Computed values

TaMo₂Si₆ [C222]
functional: PBEsol
ΔEf: -0.6 eV/atom

Ti₄InSnC₂ [P6̄m2]
functional: HSE06
remark: doubtful: it includes the strain energy of another functional's geometry
ΔEf: -0.8 eV/atom

ordered NaSe₀.₇₅S₀.₂₅ [P3m1]
functional: HSE06
ΔEf: -0.9 eV/atom

half-Heusler HfRhAs
functional: PET-OMAD-S+D3(BJ) (machine-learned potential)
ΔEf: -1.0 eV/atom

HfZn2 [P6/mmm]
functional: HSE06
remark: doubtful: it includes the strain energy of another functional's geometry
ΔEf: -0.2 eV/atom

NaLi₂AsBr₆ [R3̄]
functional: GAM
remark: doubtful: it includes the strain energy of another functional's geometry
ΔEf: -1.1 eV/atom

KInS₂ [R3̄m]
functional: WC
ΔEf: -1.0 eV/atom

SiSe₂F₅ [C2/m]
functional: HSE06+D3(BJ)
ΔEf: -2.2 eV/atom

TaRh₂Al [P4/mmm]
functional: PET-MAD-S 1.6 (machine-learned potential)
ΔEf: -0.8 eV/atom

HfTa₂TiN₂ [Pm]
functional: r2SCAN
ΔEf: -1.2 eV/atom

HfIrAu₂ [P4/mmm]
functional: rSCAN
ΔEf: -0.4 eV/atom

YSF [Pnma]
functional: r2SCAN
ΔEf: -3.3 eV/atom

Ni₂CuIn₄ [I4/mmm]
functional: r2SCAN+rVV10
ΔEf: -0.1 eV/atom

Mo₄S₃Se₂Te₃ [P3m1]
functional: SCAN+rVV10
ΔEf: -0.6 eV/atom

W₄AlC₂As [P6̄m2]
functional: rVV10
remark: doubtful: it includes the strain energy of another functional's geometry
ΔEf: 0.2 eV/atom

CaPdSiN [P4/nmm]
functional: PET-OMAD-S (machine-learned potential)
ΔEf: -1.1 eV/atom